Computed values

intermetallic RuNiGa2 (space group P4/mmm) | SCAN | density of states at the Fermi level: 0.333 states/eV per atom | avg. Fermi velocity v_F: 5.554 10⁵ m/s
BIn2OZr4 (space group P-3m1), fixed Ti4In2BO cell | AM05 | density of states at the Fermi level: 0.491 states/eV per atom
Pd | DFT (PBEsol) | density of states at the Fermi level: 2.400 states/eV per atom | avg. Fermi velocity v_F: 2.726 10⁵ m/s
intermetallic AuHgPb8 (space group C222) | LAK (remark: doubtful) | density of states at the Fermi level: 0.365 states/eV per atom
ordered Hf0.5Ti0.5N (space group P-3m1), fixed HfMoN2 cell | AM05 | density of states at the Fermi level: 0.560 states/eV per atom | avg. Fermi velocity v_F: 4.080 10⁵ m/s
CGeNb2 (space group P3m1) | DFT-LDA | density of states at the Fermi level: 0.773 states/eV per atom | avg. Fermi velocity v_F: 2.728 10⁵ m/s
Mn (space group Fm-3m) | DFT-LDA | density of states at the Fermi level: 1.410 states/eV per atom | avg. Fermi velocity v_F: 4.270 10⁵ m/s
AsCo3Mn3PSb (space group P-6), at 5 GPa | DFT (PBE) | density of states at the Fermi level: 0.534 states/eV per atom | electron spin polarization in an energy window around E_F: -62.44 % | maximum local spin moment: 2.821 μB